We ran ωB97M-V/SMD//B3LYP-D4 on aqueous-phase silicon–nitrogen bond hydrolysis assisted by H$_{3}$PO$_{4}$ in silicon nitride modeled as the Si(OH)$_{3}$-NHSiF$_{3}$ cluster (1 M etchant, 3 more waters treated explicitly, associative channel) (remark: this method missed its lab check; ωB97M-V's Si-N barriers are far below those from measured etch rates) and found that its ΔG‡(25 °C, largest rise from reactants or any earlier minimum) is 76.1 kJ/mol, its log10 k (Eyring, per bond, k in s⁻¹, 25 °C, 1 M etchant) is -0.5 and its base-10 logarithm of the second-order rate constant per bond in L/(mol·s) from the Eyring equation at 25 °C and infinite dilution is -0.5.

When the aqueous cleavage of the Si-C bond of Si(OH)2-CH2 in the ring Si(OH)2CH2(SiH2CH2)2 (a cluster model of SiC or SiCO) by HF2⁻ (1 M etchant, 3 more waters treated explicitly, associative channel) is calculated with r²SCAN-D4/SMD//B3LYP-D4 (remark: this method missed its lab check), the ΔG‡(25 °C, largest rise from reactants or any earlier minimum) is 140.5 kJ/mol and the log10 k (Eyring, per bond, k in s⁻¹, 25 °C, 1 M etchant) is -11.8.

We ran ωB97M-V/SMD//B3LYP-D4 on the Si-O bond-breaking step in wet etching of SiO$_{2}$ (modeled by the Si(OSiH$_{3}$)F$_{2}$-OSiH$_{3}$ cluster) by liquid water (6 additional explicit water molecules, pure water, associative mechanism) (remark: this method missed its lab check) and found that its ΔG‡(25 °C, largest rise from reactants or any earlier minimum) is 43.3 kJ/mol and its common logarithm of the transition-state theory (TST) rate per bond per second in pure water at 25 °C is 5.2.

When hydrolysis of the Al–N bond in the AlN cluster model AlCl2(H2O)-NH2 by H2O in aqueous solution (3 further explicit waters, in pure water, hydrolysis) is calculated with DLPNO-CCSD(T)/CBS//B3LYP-D4 plus ωB97M-V/SMD solvation (remark: this method missed its lab check; the metal has fewer neighbors than in many solids, so may react far more easily than its film; the metal may hold too few waters; ωB97M-V's barriers on metals are below measured ones), the ΔG‡(25 °C, largest rise from reactants or any earlier minimum) is 36.6 kJ/mol and the common logarithm of the transition-state theory (TST) rate per bond per second in pure water at 25 °C is 6.4.

When the aqueous cleavage of the Ge-N bond of GeF3-NHGe(OH)3 (a cluster model of the oxidised surface of a nitride of Ge) by HCl (3 further explicit waters, etchant at 1 mol/L, its parts already together, an alternative to the lowest path found, associative path) is calculated with ωB97M-V/C-PCM//B3LYP-D4 (remark: this method missed its lab check; rough, as a constrained structure stands in for a saddle), the ΔG‡(25 °C, largest rise from reactants or any earlier minimum) is 53.3 kJ/mol.

We ran ωB97M-V/C-PCM//B3LYP-D4 on the wet-etch step in which aqueous HF$_{2}$⁻ breaks the Si-O bond of the SiO$_{2}$ cluster model SiF$_{3}$-OSi(OH)$_{3}$ (1 further explicit water, etchant at 1 mol/L, associative path) (remark: this method missed its lab check; with so few waters the barrier may be far off) and found that its ΔG‡(25 °C, largest rise from reactants or any earlier minimum) is 45.4 kJ/mol and its log10 k (Eyring, per bond, k in s⁻¹, 25 °C, 1 M etchant) is 4.8.

When acidic hydrolytic cleavage of the Ge-Ge linkage in the Ge cluster model Ge(OH)$_{3}$-GeH$_{3}$ with aqueous H$_{3}$O⁺ (1 M etchant, 3 more waters treated explicitly, associative channel) is calculated with r²SCAN-D4/SMD//B3LYP-D4 (remark: this method missed its lab check; probably too high, as the hydronium must stay beside the bond; ωB97M-V's barriers for Ge and SiGe are far above those from measured etch rates), the ΔG‡(25 °C, largest rise from reactants or any earlier minimum) is 195.0 kJ/mol and the log10 k (Eyring, per bond, k in s⁻¹, 25 °C, 1 M etchant) is -21.4.

We ran r²SCAN-D4/SMD//B3LYP-D4 on aqueous OH⁻ attack on the Si-H bond of Si(SiH$_{3}$)$_{2}$F-H, a cluster model of silicon, in the presence of N(CH$_{3}$)$_{4}$⁺ (microsolvated by 3 additional H2O, c(preassociated etchant) = 1 mol/L, associative path) (remark: this method missed its lab check) and found that its ΔG‡(25 °C, largest rise from reactants or any earlier minimum) is 30.7 kJ/mol and its log10 of the pseudo-first-order Eyring rate constant per bond in s⁻¹ at 25 °C and 1 mol/L preassociated etchant is 7.4.

When the aqueous cleavage of the Si-Si bond of SiH-Si at a corner of a ten-atom cage cut from silicon and capped with H, as on a (111) face (a cluster model of silicon) by F⁻ with NH4⁺ (adduct-free direct pathway, 1 M etchant as a preformed complex, 3 added explicit waters) is calculated with ωB97M-V/C-PCM//B3LYP-D4 (remark: this method missed its lab check; rough, as its top isn't a saddle; B3LYP-D4 and ωB97M-V disagree, so the saddle may be misplaced), the ΔG‡(25 °C, largest rise from reactants or any earlier minimum) is 111.8 kJ/mol and the log10 of the pseudo-first-order Eyring rate constant per bond in s⁻¹ at 25 °C and 1 mol/L preassociated etchant is -6.8.

We ran PBE0-D3(BJ)/SMD//B3LYP-D4 on the OH⁻-induced splitting of the Si–N bond of the water-solvated silicon nitride cluster Si(OH)$_{3}$-NHSiF$_{3}$ (1 M etchant, 3 more waters treated explicitly, associative channel) (remark: this method missed its lab check; ωB97M-V's Si-N barriers are far below those from measured etch rates) and found that its ΔG‡(25 °C, largest rise from reactants or any earlier minimum) is 67.4 kJ/mol and its log10 k (Eyring, per bond, k in s⁻¹, 25 °C, 1 M etchant) is 1.0.

When the aqueous cleavage of the Hf-O bond of Hf(OH)F2-OHf(OH)3 (a cluster model of HfO2) by H3PO4 (3 further explicit waters, etchant at 1 mol/L, a path on which the metal first binds the new group) is calculated with LC-ωPBE-D3(BJ)/SMD//B3LYP-D4 (remark: this method missed its lab check; the metal has fewer neighbors than in many solids, so may react far more easily than its film; the metal may hold too few waters; ωB97M-V's barriers on metals are below measured ones; forms with a further bridge, which can be much lower, were left out), the free energy of activation ΔG$_{act}$ (25 °C, max. rise from reactants or any prior minimum, even off-path) is 53.3 kJ/mol and the log10 k (Eyring, per bond, k in s⁻¹, 25 °C, 1 M etchant) is 3.4.

We ran ωB97M-V/C-PCM//B3LYP-D4 on the HF$_{2}$⁻-induced splitting of the Si–N bond of the water-solvated silicon nitride cluster SiF$_{3}$-NHSiH$_{3}$ (1 further explicit water, [etchant] = 1 M, associative path, not the lowest found) (remark: this method missed its lab check; rough, as a constrained structure stands in for a saddle; the vibrations don't confirm a saddle; with so few waters the barrier may be far off; ωB97M-V's Si-N barriers are far below those from measured etch rates) and found that its ΔG‡(25 °C, largest rise from reactants or any earlier minimum) is 37.3 kJ/mol.

We ran r²SCAN-D4/SMD//B3LYP-D4 on the breaking of the Si-O bond in a cluster model of SiO$_{2}$, Si(OH)$_{3}$-OSiH$_{3}$, by H$_{3}$PO$_{4}$ with H$_{3}$O⁺ participation in the aqueous phase (microsolvated by 3 additional H2O, c(preassociated etchant) = 1 mol/L, associative path) (remark: this method missed its lab check; a lower path may exist) and found that its ΔG‡(25 °C, largest rise from reactants or any earlier minimum) is 72.7 kJ/mol and its log10 of the pseudo-first-order Eyring rate constant per bond in s⁻¹ at 25 °C and 1 mol/L preassociated etchant is 0.1.

When the breaking of the silicon–silicon bond in SiF$_{3}$-SiF$_{3}$ (a molecular model of silicon) by the OH⁻ ion in water (3 additional explicit water molecules, 1 M etchant, associative pathway, not the lowest path found) is calculated with PBE0-D3(BJ)/SMD//B3LYP-D4 (remark: this method missed its lab check), the ΔG‡(25 °C, largest rise from reactants or any earlier minimum) is 47.3 kJ/mol.

We ran LC-ωPBE-D3(BJ)/SMD//B3LYP-D4 on F⁻-induced Sc–N bond scission in the ScN model cluster ScF$_{2}$(H$_{2}$O)-NHSc(OH)$_{2}$(H$_{2}$O) in water (3 extra explicit H2O, [etchant] = 1 M, incoming ligand coordinates to the metal first) (remark: this method missed its lab check; the metal has fewer neighbors than in many solids, so may react far more easily than its film; the metal may hold too few waters; ωB97M-V's barriers on metals are below measured ones; forms with a further bridge, which can be much lower, were left out) and found that its ΔG‡(25 °C, largest rise from reactants or any earlier minimum) is 50.3 kJ/mol and its log10 k (Eyring, per bond, k in s⁻¹, 25 °C, 1 M etchant) is 4.0.

We ran ωB97M-V/C-PCM//B3LYP-D4 on ethylenediamine-mediated hydrolysis of the organosilicate low-k model compound Si(OH)$_{2}$F–CH$_{3}$ at its Si–C bond in aqueous medium (1 M etchant, 3 more waters treated explicitly, associative channel) (remark: this method missed its lab check) and found that its ΔG‡(25 °C, largest rise from reactants or any earlier minimum) is 130.1 kJ/mol and its log10 k (Eyring, per bond, k in s⁻¹, 25 °C, 1 M etchant) is -10.0.

When Si–Si bond rupture in aqueous medium with HF$_{2}$⁻ as the etching species (silicon represented by the cluster Si(SiH$_{3}$)F$_{2}$–SiH$_{3}$) (1 M etchant, 4 more waters treated explicitly, associative channel) is calculated with PBE0-D3(BJ)/SMD//B3LYP-D4 (remark: this method missed its lab check), the ΔG‡(25 °C, largest rise from reactants or any earlier minimum) is 58.8 kJ/mol and the log10 k (Eyring, per bond, k in s⁻¹, 25 °C, 1 M etchant) is 2.5.

We ran LC-ωPBE-D3(BJ)/SMD//B3LYP-D4 on the aqueous cleavage of the Ge-Ge bond of Ge(GeH3)3-GeH3 (a cluster model of germanium) by OH⁻ with N(CH3)4⁺ (3 further explicit waters, etchant at 1 mol/L, its parts already together, direct path with no adduct) (remark: this method missed its lab check; ωB97M-V's barriers for Ge and SiGe are far above those from measured etch rates) and found that its ΔG‡(25 °C, largest rise from reactants or any earlier minimum) is 118.0 kJ/mol and its log10 of the pseudo-first-order Eyring rate constant per bond in s⁻¹ at 25 °C and 1 mol/L preassociated etchant is -7.9.

We ran ωB97M-V/SMD//B3LYP-D4 on the NH$_{3}$-aided aqueous reaction of water with the SiCN model cluster Si(CH$_{2}$SiH$_{3}$)(OH)$_{2}$-NHSiH$_{3}$ that breaks the Si–N bond (1 M etchant, 3 more waters treated explicitly, associative channel) (remark: this method missed its lab check; ωB97M-V's Si-N barriers are far below those from measured etch rates) and found that its ΔG‡(25 °C, largest rise from reactants or any earlier minimum) is 76.3 kJ/mol, its log10 k (Eyring, per bond, k in s⁻¹, 25 °C, 1 M etchant) is -0.6 and its base-10 logarithm of the second-order rate constant per bond in L/(mol·s) from the Eyring equation at 25 °C and infinite dilution is -0.6.

When the aqueous hydrolysis of the Si-O bond of Si(NH$_{2}$)$_{2}$(OH)-OSiH$_{3}$ (SiON cluster model) assisted by NH$_{3}$ (3 additional explicit water molecules, 1 M etchant, associative pathway, not the lowest path found) is calculated with ωB97M-V/SMD//B3LYP-D4 (remark: this method missed its lab check), the ΔG‡(25 °C, largest rise from reactants or any earlier minimum) is 78.4 kJ/mol.

When the H$_{3}$PO$_{4}$-facilitated reaction of water with SiH(OH)$_{2}$-SiH$_{3}$ (a silicon cluster model) that breaks the Si–Si bond in aqueous solution (3 additional explicit water molecules, 1 M etchant, direct pathway without adduct formation) is calculated with ωB97M-V/C-PCM//B3LYP-D4 (remark: this method missed its lab check), the ΔG‡(25 °C, largest rise from reactants or any earlier minimum) is 102.6 kJ/mol and the log10 k (Eyring, per bond, k in s⁻¹, 25 °C, 1 M etchant) is -5.2.

When Ge–Se bond scission in GeH$_{2}$(OH)-SeGeH$_{3}$, a molecular model of GeSe, via acidic hydrolysis with H$_{3}$O⁺ in water (3 additional explicit water molecules, 1 M etchant, associative pathway, not the lowest path found) is calculated with ωB97M-V/C-PCM//B3LYP-D4 (remark: this method missed its lab check; a structure keeps a stray imaginary mode; probably too high, as the hydronium must stay beside the bond), the ΔG‡(25 °C, largest rise from reactants or any earlier minimum) is 117.2 kJ/mol.

We ran ωB97M-V/C-PCM//B3LYP-D4 on the joint attack of HF and H$_{3}$O⁺ on SiF$_{3}$-OHf(OH)$_{3}$ (a cluster representing hafnium silicate) that breaks the Si–O bond in water (1 M pre-complexed etchant, +3 explicit H2O, associative route, alternative to the lowest route found) (remark: this method missed its lab check; the metal has fewer neighbors than in many solids, so may react far more easily than its film; the metal may hold too few waters; forms with a further bridge, which can be much lower, were left out) and found that its ΔG‡(25 °C, largest rise from reactants or any earlier minimum) is 42.8 kJ/mol.

When the aqueous cleavage of the Si-O bond of SiF-O at a corner of the cube Si8O12, whose other corners bear H (a cluster model of SiO2) by H3PO4 (3 further explicit waters, etchant at 1 mol/L, associative path) is calculated with PBE0-D3(BJ)/SMD//B3LYP-D4 (remark: this method missed its lab check), the ΔG‡(25 °C, largest rise from reactants or any earlier minimum) is 67.1 kJ/mol and the log10 k (Eyring, per bond, k in s⁻¹, 25 °C, 1 M etchant) is 1.0.

When the wet-etch step in which aqueous HF$_{2}$⁻ breaks the Sc-O bond of the Sc$_{2}$O$_{3}$ cluster model Sc(OH)$_{2}$(H$_{2}$O)-OSc(OH)$_{2}$(H$_{2}$O) (3 extra explicit H2O, [etchant] = 1 M, incoming ligand coordinates to the metal first) is calculated with r²SCAN-D4/SMD//B3LYP-D4 (remark: this method missed its lab check; the metal has fewer neighbors than in many solids, so may react far more easily than its film; the metal may hold too few waters; ωB97M-V's barriers on metals are below measured ones; forms with a further bridge, which can be much lower, were left out), the ΔG‡(25 °C, largest rise from reactants or any earlier minimum) is 50.7 kJ/mol and the log10 k (Eyring, per bond, k in s⁻¹, 25 °C, 1 M etchant) is 3.9.

When the attack of two HF molecules in water that cleaves the Si–N bond of Si(CH$_{2}$SiH$_{3}$)(OH)$_{2}$-NHSiH$_{3}$ (a molecular model of SiCN) (microsolvated by 3 additional H2O, c(preassociated etchant) = 1 mol/L, associative path) is calculated with LC-ωPBE-D3(BJ)/SMD//B3LYP-D4 (remark: this method missed its lab check; ωB97M-V's Si-N barriers are far below those from measured etch rates), the ΔG‡(25 °C, largest rise from reactants or any earlier minimum) is 42.9 kJ/mol and the log10 of the pseudo-first-order Eyring rate constant per bond in s⁻¹ at 25 °C and 1 mol/L preassociated etchant is 5.3.

When the reaction in which HF$_{2}$⁻ cleaves the Ge–N bond of GeF$_{3}$-NH$_{2}$, a model fragment of an oxidised germanium nitride surface, in an aqueous medium (3 extra explicit H2O, [etchant] = 1 M, second alternative to the lowest path found, associative) is calculated with ωB97M-V/C-PCM//B3LYP-D4 (remark: this method missed its lab check; rough, as a constrained structure stands in for a saddle), the ΔG‡(25 °C, largest rise from reactants or any earlier minimum) is 85.3 kJ/mol.

When the aqueous cleavage of the Ga-O bond of Ga(OH)2(H2O)-OSn(OH)3 (a cluster model of an oxide of In, Ga, Zn or Sn, such as IGZO or ITO) by HF2⁻ (3 extra explicit H2O, [etchant] = 1 M, incoming ligand coordinates to the metal first) is calculated with ωB97M-V/C-PCM//B3LYP-D4 (remark: this method missed its lab check; the metal has fewer neighbors than in many solids, so may react far more easily than its film; the metal may hold too few waters; ωB97M-V's barriers on metals are below measured ones; forms with a further bridge, which can be much lower, were left out), the ΔG‡(25 °C, largest rise from reactants or any earlier minimum) is 39.1 kJ/mol and the log10 k (Eyring, per bond, k in s⁻¹, 25 °C, 1 M etchant) is 6.0.

When H$_{3}$PO$_{4}$-mediated Mo–O bond scission in the MoO$_{3}$ model cluster MoO$_{2}$(OH)-OMoO$_{2}$OH in water (alternative path (not the lowest found) with the incoming ligand adding to the metal first, 2 extra explicit waters, 1 M etchant) is calculated with LC-ωPBE-D3(BJ)/SMD//B3LYP-D4 (remark: this method missed its lab check; the metal has fewer neighbors than in many solids, so may react far more easily than its film; the metal may hold too few waters; ωB97M-V's barriers on metals are below measured ones; forms with a further bridge, which can be much lower, were left out), the ΔG‡(25 °C, largest rise from reactants or any earlier minimum) is 50.1 kJ/mol.

We ran PBE0-D3(BJ)/SMD//B3LYP-D4 on the hydrolytic cleavage of Si(CH$_{3}$)$_{2}$(OH)-OSi(OH)$_{3}$ (model cluster for low-k SiOCH) at its Si–O bond with the aid of NH$_{3}$ in aqueous medium (1 M etchant, 3 more waters treated explicitly, associative channel) (remark: this method missed its lab check) and found that its ΔG‡(25 °C, largest rise from reactants or any earlier minimum) is 87.9 kJ/mol and its log10 k (Eyring, per bond, k in s⁻¹, 25 °C, 1 M etchant) is -2.6.

When HF-mediated Si–Ge bond scission in the SiGe model cluster SiH$_{2}$(GeH$_{3}$)-GeH$_{3}$ in water (1 M etchant, 6 more waters treated explicitly, associative channel) is calculated with ωB97M-V/SMD//B3LYP-D4 (remark: this method missed its lab check; rough, as its top isn't a saddle; ωB97M-V's barriers for Ge and SiGe are far above those from measured etch rates), the ΔG‡(25 °C, largest rise from reactants or any earlier minimum) is 87.2 kJ/mol, the log10 k (Eyring, per bond, k in s⁻¹, 25 °C, 1 M etchant) is -2.5 and the base-10 logarithm of the second-order rate constant per bond in L/(mol·s) from the Eyring equation at 25 °C and infinite dilution is -2.5.

When the Ge–Si bond-breaking reaction in the etching of SiGe by aqueous OH⁻ with N(CH$_{3}$)$_{4}$⁺, modeled by the GeH(OH)$_{2}$-SiH$_{3}$ cluster (microsolvated by 3 additional H2O, c(preassociated etchant) = 1 mol/L, associative path) is calculated with PBE0-D3(BJ)/SMD//B3LYP-D4 (remark: this method missed its lab check; ωB97M-V's barriers for Ge and SiGe are far above those from measured etch rates), the ΔG‡(25 °C, largest rise from reactants or any earlier minimum) is 73.0 kJ/mol and the log10 of the pseudo-first-order Eyring rate constant per bond in s⁻¹ at 25 °C and 1 mol/L preassociated etchant is 0.0.